## BeAl$_2$Te$_2$Se$_2$ [#1]
r2SCANh results
remark: doubtful: it includes the strain energy of another functional's geometry
excess enthalpy over a mechanical mixture of I-4 BeAl$_2$Te$_4$ and I-4 BeAl$_2$Se$_4$: 19.33 meV per atom